DFT results

Ga11Li5Sb6SiSe9S3 (P1, #1) was studied in HSE, where its calculated band gap equals 1.92 eV.

Ta2K4Se9 (P1, #1) was studied in r²SCAN, where its magnetic moment equals 0.00 μB per atom.

Ac3Cu4Ge4 (Immm) was studied in r²SCAN, where its volume equals 21.8 Å³ per atom.

NiYCl (R-3m, #166) was studied in r2SCAN+rVV10, where its volume equals 22.0 Å³ per atom.

Within r2SCAN+rVV10, YSiTe3 (P21/c, #14) is found to have a volume of 30.2 Å³ per atom.

La2Zr2O7 (Fd-3m) was studied in HSE, where its calculated band gap equals 5.65 eV.

tantalum pentoxide (Fm-3m, #225) was studied in r²SCAN, where its electron self-trapping energy equals 0.22 eV, its depth of the self-trapped electron's level equals 0.72 eV and its self-trapping energy of an electron on a metal or metalloid equals 0.22 eV.

The (10-11) face of AuNi3N (P63/mmc, #194) (nonmagnetic calculation) was studied in r²SCAN, where its surface energy equals 1.47 J/m².

AcVO4 (I41/a) was studied in r²SCAN, where its volume equals 14.4 Å³ per atom.

Within r²SCAN, AlGaMg2BaN4 (P2/m, #10) is found to have a density of 4.77 g/cm³, an energy above competing phases of -1 meV/atom and a cohesive energy of 4.45 eV/atom.

Within r²SCAN, Ti21W2O48 (Pmm2) is found to have a volume of 10.7 Å³ per atom.

Ga2MgGeP4 (Pc, #7) was studied in r²SCAN, where its magnetic moment equals 0.00 μB per atom.

Within HSE, orthorhombic LaGaO3 (Pnma) is found to have a calculated least direct gap of 5.51 eV and a calculated band gap with spin-orbit coupling of 5.42 eV. In the lab, it shows a band gap of 4.4 eV (orthorhombic perovskite).

Within r2SCAN+rVV10, RbSbTe2 (I-4m2, #119) is found to have a density of 5.07 g/cm³, an energy above competing phases of 39 meV/atom and a cohesive energy of 2.73 eV/atom.

Within G0W0 with spin-orbit coupling, HgAg2SI2 (Cmc21, #36) is found to have a calculated band gap of 2.52 eV.

SrGa2SeS3 (Fddd) was studied in r²SCAN, where its magnetic moment equals 0.00 μB per atom.

Within r²SCAN, Ru7Ta16 (I4/mmm, #139) is found to have a bulk modulus of 242 GPa.

Within r²SCAN, the (3 1 -1) face of TaZr3C4 (C2/m, #12) is found to have a surface energy of 1.63 J/m².

The (0 0 1) face of Al4Pt2Ir2Co (I4/mmm, #139) was studied in r²SCAN, where its surface energy equals 1.60 J/m².

The (0 0 1) face of CoTe3 (P2/m, #10) (nonmagnetic calculation) was studied in r2SCAN+rVV10, where its work function equals 4.98 eV.

Within r²SCAN, AgScC2O6 (P63/m, #176) is found to have a volume of 11.6 Å³ per atom.

Bi2O2SeCl (P4/nmm, #129) was studied in r2SCAN+rVV10, where its formation energy equals -1.09 eV per atom.

Within HSE, Al3In2Cu5O10 (C2/m, #12) is found to have a magnetic moment of 0.00 μB per atom.

Within r²SCAN, KCu4Se3 (P4/mmm) is found to have a formation energy of -0.46 eV per atom.

AlGaBeGeN4 (I-4, #82) was studied in r2SCAN, quasi-harmonic to first order, where its mean linear thermal expansion at 300 K by r2SCAN equals 3.8 10⁻⁶/K, its mean linear thermal expansion from 300 to 1000 K by r2SCAN equals 5.7 10⁻⁶/K, its mean Grüneisen parameter at 300 K by r2SCAN equals 0.88 and its thermal pressure coefficient at 300 K by r2SCAN equals 2.25 MPa/K.

Within DFT-LDA, Ni4ZrAs2 (P42/mnm, #136) is found to have a formation energy of -0.64 eV per atom.

BaAgAl4Si2 (R-3m) was studied in r²SCAN, where its surface energy of the lowest termination of the easiest face equals 0.88 J/m² and its work function of the lowest termination of the easiest face equals 1.68 eV.

Within r²SCAN, the (2 2 1) face of PtCd7Cu16Si8Te8S24 (Cm, #8) is found to have a surface energy of 0.43 J/m².

NiYGe (Pnma, #62) was studied in r²SCAN, where its shear modulus equals 63 GPa and its Young's modulus equals 160 GPa.

Within HSE, As2Te2Se (R-3m, #166) is found to have a calculated band gap of 0.76 eV. Measurements on As2Te2Se (amorphous) find an optical gap of 0.89 eV (optical absorption edge).

Hf6Ba2N9 (P-1, #2) (nonmagnetic calculation) was studied in r²SCAN, where its density equals 9.73 g/cm³, its cohesive energy equals 6.79 eV/atom and its states at Fermi level equals 0.17 per eV per atom.

Al3BC (Pnma) was studied in r²SCAN, where its volume equals 12.1 Å³ per atom.